First-principles data

At the r²SCAN+rVV10 level, free-OH-terminated a-SiO2 with 5.5 HCl/nm² adsorbed (rearranged structure) (1.45 nm² cell) (remark: a rebuilt layer, which a real surface needn't reach; one patch of a glass that a learned potential made) shows a mean Cl-Si bond length (added Cl bonded to 1 Si) of 2.018 Å.